{"compound": "Pb4SnSe2Te3 (100) surface", "space_group": "I4mm, no. 107", "system": "8.9 Å film", "method": "HSE06", "EA [eV]": 3.70}